HSE06 (partly with r2SCAN force constants) + T-matrix and Boltzmann transport gives Pd on Si's site in 4H-SiC (space group P63mc) (4H polytype, hexagonal (h) Si site, charge +2, no free-carrier scattering, 1e20 defects/cm³, averaged over directions) (remark: the same calculation in r2SCAN missed its lab check on dopants that give free carriers; the defect's scattering is probably a little low; from a small supercell, whose images affect the defect strongly) a lattice thermal conductivity at 200 K of 255 W/(m K), a lattice thermal conductivity at 400 K of 130 W/(m K) and a lattice thermal conductivity at 600 K of 92.1 W/(m K).

binary-encounter-Bethe (BEB) theory on Hartree-Fock orbitals with an ωB97M-V threshold predicts that gaseous SnI2 (name: tin diiodide) (remark: this method missed its lab check) has a peak total electron-impact ionization cross section of 15.1 Å².

RPBE gives Al diffusion along the coincidence interface of Cu(001) with TiN(001) (periodic interface cell with 13:9 surface cells, 33.7° between the lattices, TiN strain 1.5% × 1.5%) (remark: the same calculation in r2SCAN missed its lab check; an idealized interface) a migration barrier of the pair of substitutional Al and a vacancy on Cu sites (along [110]) of 0.77 eV, a migration barrier of the pair of substitutional Al and a vacancy on Cu sites (along [-110]) of 0.77 eV, a migration barrier of the Al interstitial or interstitialcy (along [110]) of 0.94 eV and a migration barrier of the Al interstitial or interstitialcy (along [-110]) of 0.94 eV.

r2SCAN+rVV10 gives a gain peak (mostly the Si-H stretch of SiH bonded to three Si; the lower in wavenumber of 2 such) in the infrared difference spectrum (after less before, reacting groups only, field normal to the surface, 20 cm-1 line width) of the step Si-H* + Hf(MeCp)2Me(OMe) → Si-Hf(MeCp)2(OMe)* + CH4 on H-saturated Si(100)-2×1 (two H per dimer, one on each Si) (1.2 nm² supercell) (remark: not checked against measurements; the product may have lower forms) an infrared intensity gained (per cell, as that of one line of the same height) of 30 km/mol.

PW6B95-D3(BJ)//ωB97X-D3(BJ) gives the reactant complex of the gas-phase ligand exchange Ni(tmeda)Cl2 + Al(C2H5)3 → Ni(tmeda)(C2H5)Cl + Al(C2H5)2Cl (triplet; tmeda: tetramethylethylenediamine) (remark: not checked against measurements) an enthalpy at 298 K relative to the separated reactants of -101.6 kJ/mol.

harmonic transition-state theory on r2SCAN+rVV10//rev-vdW-DF2 gives the reaction Co(tmeda)Cl2* → CoCl2* + tmeda* on Si-terminated CoSi2(111) precovered with 5.4 CH3 per nm² (1.49 nm² cell, tmeda: tetramethylethylenediamine) (remark: the same calculation in rev-vdW-DF2 missed its lab check on clean surfaces' barriers; the surface itself rearranges; any barrier to entering the layer is left out; DFT didn't follow the whole path; may be too fast, as any rise to the separated fragments isn't counted) a log10 of the reaction probability per collision from the gas (300 °C, if the layer doesn't block it) of 0.0.

HISS predicts that an O vacancy with added 2 H near the interface of Hf0.5Zr0.5O2/SiO2 on Si(001) (0.1 Å into the amorphous Hf0.5Zr0.5O2 from interface 2, the first interface of SiO2 with Hf0.5Zr0.5O2) (remark: one site in one model; includes a wider rearrangement of the stack; not checked against measurements) has a binding energy (positive if bound) relative to 2 free H atoms (charge 0 before and after) of 5.83 eV and a binding energy (positive if bound) relative to 2 free H atoms (Fermi level at the CBM of Si) of 5.83 eV.

HSE06 hybrid DFT predicts that ZrO2:Sc,H (P21/c monoclinic) with 6.25% cation-site Sc and 3.12% anion-site H (relaxed lattice parameters and positions (zero stress), one Zr30Sc2O62H2 SQS, no configurational averaging) (remark: not checked against measurements) has a mean optical permittivity of 4.50.

rev-vdW-DF2 predicts that SiH4(ads) → SiH3(ads) + H(ads) over Si-precovered (14.4 per nm²) Ru/Si-terminated RuSi(110) of the CsCl type (0.97 nm² surface supercell) (remark: the surface itself rearranges) has a Si-H distance in the transition state (breaking bond) of 1.71 Å, a magnitude of the transition state's imaginary frequency (rigid slab) of 414 cm-1, a net Bader charge on the adsorbate in the transition state of -0.24 e and a zero-point correction to the forward barrier of -0.08 eV.

RPBE predicts that cuprous iodide (space group #216) (shear plane (111), shear direction [11-2], remaining stresses zero) (remark: the same calculation in r2SCAN missed its lab check; another distortion may set in much earlier) has an ideal shear strength (first peak of the true stress) of 2.00 GPa.

collision-limit rate theory on r2SCAN-D4//ωB97X-D3(BJ) predicts that the vapor-phase ligand metathesis of TaH2F3 with AlH3 giving TaH3F2 and AlH2F (remark: not checked against measurements; no saddle was found, and the real rate may be far lower; the pair may be trapped as a complex) has a log10 of an upper bound on the rate constant in cm³ molecule⁻¹ s⁻¹ (100 °C, high-pressure limit) of -9.4, a log10 of an upper bound on the rate constant in cm³ molecule⁻¹ s⁻¹ (200 °C, high-pressure limit) of -9.3, a log10 of an upper bound on the rate constant in cm³ molecule⁻¹ s⁻¹ (300 °C, high-pressure limit) of -9.3 and a log10 of an upper bound on the rate constant in cm³ molecule⁻¹ s⁻¹ (400 °C, high-pressure limit) of -9.3.

ωB97M-V//ωB97X-D3(BJ) predicts that the gas-phase ion-pair formation e⁻ + PMe2(NiPr2) → PMe2⁻ + NiPr2⁺ (rearranged) + e⁻ (remark: not checked against measurements) has a thermochemical threshold energy at 0 K of 6.96 eV.

harmonic transition-state theory on rev-vdW-DF2 gives the reaction Ru(acac)2(CO)2* → Ru(acac)(CO)2* + acac* on Al-terminated RuAl(100) precovered with 4.3 C2H5 per nm² (1.61 nm² cell, acac: acetylacetonate) (remark: this method missed its lab check on clean surfaces' barriers; only an estimate, as no saddle converged; may be too fast, as any rise to the separated fragments isn't counted) a log10 of the forward rate constant in s⁻¹ (200 °C) of 8.7, a log10 of the forward rate constant in s⁻¹ (300 °C) of 9.9 and a log10 of the forward rate constant in s⁻¹ (400 °C) of 10.8.

HSE06 ΔSCF gives a Si atom (bonded to 3 Si at 2.34 to 2.40 Å; 3.5 Å from the defect's centre; 7.6 Å into the Si from the interface) at a Si vacancy (charge -2; 7.7 Å into the Si from the interface) in a stack of SiO2 on Si(001) under 1.5% biaxial compression (remark: atoms' shifts narrowly missed their lab check; one small model of the interface; the frozen core made Si's shifts 12% too large in test molecules) a core-level Si 2p binding-energy shift (relative to the mean line inside the Si without the defect) of -1.06 eV.

DFT (PBEsol) predicts that monoclinic (P21/c) Hf0.5Zr0.5O2 with Sc on 12.5% of the cation sites and compensating vacancies on 3.12% of the O sites (clamped to the polar phase's (001) plane at -2% biaxial strain, in its own lowest orientation, one quasi-random Hf14Zr14Sc4O62 cell) (remark: not checked against measurements; the polar phase is strongly distorted) has an energy relative to the polar Pca21 film of -26.6 meV per formula unit.

RPBE//r2SCAN+rVV10 predicts that the removal of one surface atom as WF(g) on W(100) surface carrying 5.0 adsorbed fluorine atoms per nm², with no termination before adsorption (surface unit cell of 0.80 nm²) (remark: not checked against measurements; an upper bound; r2SCAN+rVV10's magnetism here may be an artefact) has a removal energy (at the easiest site found, with any ligands taken from the surface) of 7.44 eV.

ωB97M-V//ωB97X-D3(BJ) gives gas-phase e⁻ + MoCl5(C5H5N) → [MoCl5]⁺ + C5H5N + 2 e⁻ (py: pyridine) (remark: not checked against measurements) a thermochemical threshold energy at 0 K of 10.57 eV.

transition-state theory with Eckart tunneling on CCSD(T)//ωB97X-D3(BJ) gives the gas-phase protolysis SiClI3 + HI → SiI4 + HCl (remark: the same calculation in ωB97M-V missed its lab check on rates; its basis overbinds saddles with such heavy atoms, so the barrier is probably too low) a log10 of the rate constant in cm³ molecule⁻¹ s⁻¹ (100 °C, high-pressure limit) of -38.8, a log10 of the rate constant in cm³ molecule⁻¹ s⁻¹ (200 °C, high-pressure limit) of -33.5, a log10 of the rate constant in cm³ molecule⁻¹ s⁻¹ (300 °C, high-pressure limit) of -29.9 and a log10 of the rate constant in cm³ molecule⁻¹ s⁻¹ (400 °C, high-pressure limit) of -27.5.

DD-PBE0 on HSE06 geometries gives a pair made of a vacant O site and a La-on-Zr substitution in monoclinic zirconium oxide (space group #14) (charge -2, spin 1/2, on the O site with 3 Zr at a mean 2.09 Å, about C1 symmetry, nucleus: La with 7 O at 2.26 to 3.16 Å, part of the defect, 3.57 Å from the atom with the most spin) a net spin on the atom (in its Voronoi cell) of 0.019 electrons.

TASK on r2SCAN geometries gives cubic SiC (3C, F-43m) doped with 7.6×10²⁰ cm⁻³ Pb (1.56% of the C sites) (regularly spaced neutral dopants, constrained to the pristine r2SCAN cell, no SO coupling) (remark: not checked against measurements) a computed mean energy of the lowest impurity band in the gap (above the valence band edge) of 0.91 eV, a computed bottom of the lowest impurity band in the gap (above the valence band edge) of 0.72 eV, a computed top of the lowest impurity band in the gap (above the valence band edge) of 1.43 eV, a filling of the lowest impurity band in the gap of 100 %, a share on Pb of the lowest impurity band in the gap of 33 % and a share on Pb's neighbors of the lowest impurity band in the gap of 22 %.

HISS gives a vacancy of Si next to interstitial H in β-Si3N4 (space group P63/m) (net spin 0 μB at charge -1 and 1 μB at charge -2, in a metastable form at charge -1) (remark: one charge is never the lowest (negative U); this method missed its lab check) a transition level above valence band (-1/-2) of 2.18 eV and a transition level below conduction band (-1/-2) of 4.45 eV.

r2SCAN meta-GGA predicts that O at an interstitial site near the interface between (11-20)-oriented 4H-SiC and its SiO2 overlayer (0.6 Å from interface 1 in a-SiO2, bonded to 2 Si for q = +2 and to 2 Si for q = -2) (remark: one site in one model; the defect moves or rebonds away from this site; the same calculation in HSE06 missed its lab check) has a transition level above valence band of 4H-SiC (+2/0) of 0.61 eV.

binary-encounter-Bethe (BEB) theory on G0W0 levels//ωB97X-D3(BJ) gives gaseous InBr3(SMe2) (name: tribromo(dimethyl sulfide)indium) (remark: this method missed its lab check) a peak total electron-impact ionization cross section of 26.7 Å².

r2SCAN meta-GGA gives an O atom (bonded to 3 In and 1 Ga; to 2 In and 1 Ga without the defect; 2.42 Å from the defect) at interstitial H (charge -1; as H on metal; nearest metals In at 1.9 Å, In at 1.9 Å, Ga at 2.3 Å, In at 3.2 Å and Ga at 3.3 Å) in amorphous In-Ga oxide (In:Ga = 2:1) (remark: not checked against measurements; a learned potential made the glass; usually not the lowest form at this charge; without the cell's charged background, about 0.2 eV higher per unit of positive charge; with the core hole its sign may differ) an initial-state O 1s binding-energy shift (relative to its element's mean in the defect-free film) of 0.67 eV and an initial-state O 1s binding-energy shift (relative to the same atom without the defect) of 0.23 eV.